Within r2SCAN meta-GGA, a neutral missing In atom (site 2 of 2) in MoPt12In3 (space group P4/mmm) (32-atom host supercell) is found to have an average outward displacement of the defect's nearest neighbors of -0.062 angstrom and a displacement d_max of the most displaced host atom of 0.140 angstrom.

Within r2SCAN meta-GGA, ordered Cs0.5Rb0.5BiS2(100) (space group C2) (11.8-Å-thick slab) is found to have a surface energy γ of 0.2 J m-2.

Within DFT-LDA, a nanosheet of ordered Hf0.5Ti0.5S0.5Se1.5 (space group Pm) (3 ML) is found to have a calculated band gap E_g of 0.0 eV.

The (001) surface of BaZnCl4 (space group Pbcn) (6.8 Å film) was studied in r2SCAN meta-GGA, where its electron affinity (EA) equals 2.6 eV.

Neutral interstitial O in Mg5Zn2In (space group Fmmm) (32-atom cell, μ_i = μ_i(pure element)) was studied in DFT (PBEsol), where its E_form equals -4.2 eV.

Experimentally, undoped CdTe (phase not stated) has a band gap of 1.44 eV (298 K, one of two phases listed, phase not identified). Ca substituting for Cd in cinnabar-type CdTe (space group P3121) (16.7% Ca doping) was studied in HSE06 hybrid DFT, where its calculated largest gap near E_F equals 1.195 eV and its calculated electronic gap between occupied and empty levels equals 1.195 eV.

MnCr2TeO8 (space group Cmmm) was studied in MACE-MPA-0 (machine-learned potential) (remark: not the ground state), where its lowest zone-centre optic mode frequency (negative when imaginary) equals 92.82 cm⁻¹.

Within HSE06 hybrid DFT, In substituting for Mo in rocksaline MgMoN2 (1 out of 8) is found to have a calculated electronic gap between occupied and empty levels of 0.000 eV.

Within MGGAC, a film, in (10-10) orientation, of Mo2Zn (thickness ≈ 12 Å, indexed as {211} in the underlying cubic cell, W substituted for the outermost Mo) is found to have a DOS within ~0.2 eV of E_F of 0.726 states/eV per atom.

A neutral missing Pt atom (site 3 of 4) in Hf2Pt9Pd (space group P4/mmm) (24-atom host supercell) was studied in r2SCAN meta-GGA (remark: doubtful), where its DOS within ~0.4 eV of E_F equals 0.760 states/eV per atom.

Within r2SCAN+D3(BJ)-ATM, Ag substituting for K (10-fold site) in K3PdH5 (space group P4/mbm) (1 in 12) is found to have a substitution energy E_sub of 1.5 eV.

Sn substituting for In in TiIrRhIn (space group I-4m2) (1 in 8) was studied in DFT-LDA, where its DOS within ~0.4 eV of E_F equals 0.431 states/eV per atom.

The (101) surface of AuAg2S2 (space group I4/mmm) (10.8 Å film) was studied in SCAN+rVV10 (remark: doubtful: it includes the strain energy of another functional's geometry), where its surface energy γ equals 0.5 J m-2.

Within HSE06+D3, a nanosheet of gamma-InSe (2 ML) is found to have an E_vac − E_VBM of 6.1 eV.

MnSe(11-20) (space group P63/mmc) (7.5-Å-thick slab) was studied in HSE06 hybrid DFT (remark: not the ground state), where its largest atomic spin magnetic moment equals 4.413 μ_B.

CrRu3(001) (space group Pmmn) (13.8-Å-thick slab) was studied in DFT (PBEsol), where its electron work function equals 4.8 eV.